Calculated properties

GaN (0001) face covered with adsorbed hydrogen, reaction Mg(C5H5)2(g) + H* → MgC5H5* + C5H6(g) (exchange with a surface group; the molecule's C atom bonds to the surface group's H atom, and the rest of the molecule stays on the surface) at a surface Ga atom, H on 3 of every 4 surface atoms, 1.05 nm² slab cell / r2SCAN+rVV10 (remark: crowded by its periodic images; other bonds change too) / zero-point correction to the activation barrier (from the adsorbed state) -0.04 eV / zero-point correction to the transition-state energy (relative to the separated reactants) -0.04 eV